{"formula": "Hf2Pd9Bi", "sg": "No. 123", "case": "neutral point defect Hf_Pd (site 2 of 4), supercell size: 24 atoms, reference: pure elements", "xc": "r2SCAN+SOC", "remark": "doubtful: it includes the strain energy of another functional's geometry", "E_form [eV]": 2.30}
{"formula": "Au4Ag7Sb", "sg": "No. 12", "case": "neutral point defect Vac_Ag (site 1 of 4), supercell size: 36 atoms, reference: pure elements", "xc": "GGA-PBEsol", "E_form [eV]": 0.90}
{"formula": "Mg2Au4Sn", "sg": "C2/m", "case": "neutral Mg-on-Sn antisite, 42-atom cell, from the pure elements", "xc": "r2SCAN+SOC", "remark": "doubtful: it includes the strain energy of another functional's geometry", "E_form [eV]": -1.35}
{"formula": "AuNiBi", "sg": "No. 216", "case": "neutral point defect Au_Bi, supercell size: 24 atoms, reference: pure elements", "xc": "LAK", "remark": "doubtful: it includes the strain energy of another functional's geometry", "E_form [eV]": 0.06}